First-principles data

[transition-state theory on optB88-vdW//r2SCAN+rVV10] bare (110) face of tungsten, MoOCl4 adsorbed on a full inhibitor layer of butylphosphonic acid (bound by BuPO3H2 → PC4H10O3* + ½ H2; 5.4 per nm²), less one molecule per cell,, supercell area of 1.48 nm² (remark: not checked against measurements; each molecule is taken to wait as the bound ion; the adsorbed precursor is ionized, so this holds only at about one per cell; the reference layer relaxed to a lower form; with estimated vibrations): Arrhenius activation energy of molecular desorption (400 °C) = 2.60 eV, log10 of the rate constant of molecular desorption in s⁻¹ (250 °C) = -8.5, log10 of the rate constant of molecular desorption in s⁻¹ (400 °C) = -2.9, log10 of the rate constant of molecular desorption in s⁻¹ (550 °C) = 0.7
[transition-state theory on rev-vdW-DF2//r2SCAN+rVV10] amorphous SiO2 with 4.1 OH per nm², MoOCl4 adsorbed on a full inhibitor layer of trimethoxy(propyl)silane (bound by Si(nPr)(OMe)3 + H* → SiC5H13O2* + CH4O; 2.8 per nm²), less one molecule per cell,, 1.45 nm² cell (remark: not checked against measurements; one patch of a glass that a learned potential made; the slab has a lower form; with estimated vibrations): Arrhenius activation energy of molecular desorption (400 °C) = 0.72 eV, log10 of the rate constant of molecular desorption in s⁻¹ (250 °C) = 9.6, log10 of the rate constant of molecular desorption in s⁻¹ (400 °C) = 11.2, log10 of the rate constant of molecular desorption in s⁻¹ (550 °C) = 12.2